DFT results

| Crystal | Symmetry | Case | Functional | Remark | Result |
|---|---|---|---|---|---|
| CH4 on Mo(321) | - | - | detailed balance with unit sticking on rev-vdW-DF2 | this method missed its lab check on binding energies | log10 of the desorption rate constant in s⁻¹ (200 °C) 11.7; log10 of the desorption rate constant in s⁻¹ (300 °C) 12.0; log10 of the desorption rate constant in s⁻¹ (400 °C) 12.2 |
| layer of adsorbed CH3C on Si-terminated HfSi(210) (lattice parameters b < c < a) | - | 1.07 nm² cell | RPBE//rev-vdW-DF2 | not checked against measurements | mean formation energy per adsorbate (8.4 per nm², against CH4(g) and H2(g)) 3.00 eV; mean formation energy per adsorbate (9.4 per nm², against CH4(g) and H2(g)) 3.20 eV; mean formation energy per adsorbate (10.3 per nm², against CH4(g) and H2(g)) 3.47 eV; mean formation energy per adsorbate (11.2 per nm², against CH4(g) and H2(g)) 3.64 eV |
| β-Si3N4(0001) with 6.0 OH and 6.0 NH per nm², carrying the product of O-H* + MoOF4 → O-MoOF3* + HF | - | reaction MoOF3* + H2 → MoHOF2* + HF, 1.50 nm² cell | r2SCAN+rVV10 | the precursor's own reaction is doubtful; the slab has a lower form | length of the new Mo-H bond in the product 1.70 Å |
| an intermediate of the gas-phase ligand exchange MoBr4 + AlCl3 → MoBr3Cl + AlBrCl2 | - | triplet, with both the old and the new bonds | ωB97X-D3(BJ) | - | Mo-Br distance (bond that the reaction breaks) 2.49 Å; Mo-Br Mayer bond order (bond that the reaction breaks) 0.79; Al-Cl distance (bond that the reaction breaks) 2.18 Å; Al-Cl Mayer bond order (bond that the reaction breaks) 0.82; Mo-Cl distance (bond that the reaction forms) 2.58 Å; Mo-Cl Mayer bond order (bond that the reaction forms) 0.50 |
| dissociative electron attachment to gas-phase HfClBr yielding Cl⁻ and HfBr | - | - | B2GP-PLYP-D3(BJ)//ωB97X-D3(BJ) | not checked against measurements; spin-contaminated | thermochemical threshold energy at 0 K 1.77 eV |
| alpha-quartz silicon(IV) oxide | P3_221 | boron-for-silicon substitution (BSi), net spin 2 μB at charge +1 and 1 μB at charge 0, in a metastable form at charge 0 | HISS | the same atoms are lower as another defect; from an extrapolated curve; such values missed their lab check | relaxation energy (charge +1, from the geometry of charge 0) 1.64 eV; Huang Rhys factor (charge +1, from the geometry of charge 0) 33 |
| an isolated pair of neutral Al and Mo atoms | - | lowest electronic state found, positive if the Mo end is positive | scalar-relativistic r2SCAN | - | dipole moment (1.1 Å apart) 1.38 D; dipole moment (1.2 Å apart) 3.02 D; dipole moment (1.3 Å apart) 3.10 D; dipole moment (1.4 Å apart) 2.72 D; dipole moment (1.5 Å apart) 2.39 D; dipole moment (1.6 Å apart) 2.23 D |
| Σ3 (111)[1-10] symmetric tilt grain boundary in CsCl-type NiAl | - | pulled along its normal at 0 K with the lateral lattice held, 32-site bicrystal 4.0 Å across at its narrowest with boundaries 14 Å apart, 450 eV cutoff, strain counted from the clean bicrystal's length, tension positive | RPBE | - | normal stress (at 18% strain) 20.6 GPa |